bare Si0.5Ge0.5(100), with buckled dimers (p(2×2)), F atom (bonded to Si of the surface) of reacted WF6 (split into F5W (on Ge and Si) and F (on Si)), coverage 0.82 per nm² by r2SCAN+rVV10 (remark: one random arrangement of the alloy; other products may be lower) → bond length F-Si (to the surface) 1.61 Å, height above the adsorbate-free surface's top heavy atom 1.0 Å
Si-C bond cleavage of the SiF3-C2H5 cluster by the HF2⁻ anion in aqueous solution (pristine or plasma-exposed low-k film model), 1 M etchant, 3 more waters treated explicitly, associative channel, distinct from the lowest-lying path found by LC-ωPBE-D3(BJ)/SMD//B3LYP-D4 (remark: this method missed its lab check) → Gibbs energy barrier at 25 °C (largest rise from the reactants or any minimum reached first) 126.5 kJ/mol
α-AlF3(01-12) at the pentacoordinated surface site, ligand transfer F* + SiHCl(CH3)2 → H* + SiFCl(CH3)2, which hands H to a top Al atom (originally bonded to 5 F), periodic surface cell, 1.92 nm² in area by ωB97M-V//r2SCAN+rVV10 (remark: not checked against measurements) → adsorption energy before reaction (negative if bound) -1.03 eV, reaction energy (from the separated reactants to the separated products) 0.90 eV, reaction energy (from the separated reactants to the adsorbed products, before desorption) 0.83 eV
gallium nitride GaN, beryllium-scandium pair (Be_Ga–Sc_Ga), charge 0, Cs symmetry, atom: the defect's Be, with 3 N as neighbours by r2SCAN meta-GGA → single-atom (Einstein) wavenumber (stiffest axis, with all other atoms held) 692 cm-1, single-atom (Einstein) wavenumber (middle axis, with all other atoms held) 673 cm-1, single-atom (Einstein) wavenumber (softest axis, with all other atoms held) 466 cm-1
gas-phase dissociative ionization e⁻ + BMe(NMe2)2 → BMe(NMe2) + NMe2⁺ (rearranged) + 2 e⁻ by ωB97M-V//ωB97X-D3(BJ) (remark: not checked against measurements) → thermochemical threshold energy at 0 K 10.47 eV
unmodified platinum (111), ordered monolayer of the thiol C12H23F3S (R-SH → RS* + ½ H2, R = 12,12,12-trifluorododecyl) by optB88-vdW on rev-vdW-DF2 geometries (remark: not checked against measurements; a small difference, which magnifies errors) → reaction energy per added molecule (on going from 3.75 to 4.28 per nm², negative if favourable) -2.3 eV, reaction energy per added molecule (on going from 4.28 to 5.00 per nm², negative if favourable) -1.7 eV
tetragonal tungsten nitride W2N (I41/amd), freestanding [001]-oriented nanowire, 0.48 nm in diameter,, 12-atom W8N4 repeat unit by RPBE on rescaled r2SCAN geometries (remark: functionals differ widely on its moments) → density of states at the Fermi level (broadened, with the Fermi level inside its gap) 0.751 states/(eV atom)
In-Zn-O in the amorphous phase (In:Zn at. ratio 1:5), O atom (bonded to 1 In and 3 Zn at 1.99 to 2.15 Å), defect-free quenched configuration #4 by r2SCAN with semicore states (remark: such values missed their lab check; a learned potential made the glass) → quadrupole coupling C_Q of ¹⁷O -1.82 MHz
amorphous In-Zn oxide (In:Zn = 1:3), In atom (bonded to 6 O; 3.77 Å from the defect) at an O vacancy with one H 3.7 Å away (charge -1; as H on metal; the missing O was bonded to 4 Zn; the metals nearest to the vacant site are Zn at 1.3 Å, Zn at 1.7 Å, Zn at 1.7 Å, Zn at 2.8 Å and In at 3.3 Å) by LAK on r2SCAN geometries (remark: such values missed their lab check, which had only other elements; a learned potential made the glass; it may ionize in a larger cell; metals trap two of the electrons, and in HSE06 such forms are almost never as stable as charge +1; includes a lasting rearrangement of the glass) → quadrupole coupling C_Q of ¹¹⁵In -123 MHz
Ta(110) (clean surface), surface Ta atom (bonded to H and 10 Ta; level with the adsorbate-free surface's top heavy atom; one of 4 alike) beside reacted H2S (split into S (on Ta) and 2 × H (on Ta)), areal coverage of 0.81 per square nanometer by RPBE ΔSCF on r2SCAN+rVV10 geometries (remark: other products may be lower) → core-level Ta 4f7/2 binding energy (from the Fermi level, calibrated to one measured line) 21.90 eV, core-level Ta 4f7/2 binding-energy shift (relative to the substrate's own line) 0.33 eV
Al (Fm-3m), randomly placed Rh atoms on Al sites, 12.0 per 100 lattice sites by r2SCAN on PBEsol geometries → rough share of the projected density of states at the Fermi level (on Al) 52 %, rough share of the projected density of states at the Fermi level (on Rh) 48 %
HfO2 on (001) germanium, Hf atom (bonded to 6 O at 1.95 to 2.40 Å and 1 F at 2.43 Å; bonded to the added F; 2.2 Å into the amorphous HfO2 from the interface) at a Ge dangling bond (backed by three Ge) with added F (charge 0; at the interface) in a stack by HSE06 hybrid DFT (remark: one small model of the interface) → intrinsic-atomic-orbital (IAO) charge of Hf (ground state) 1.60 e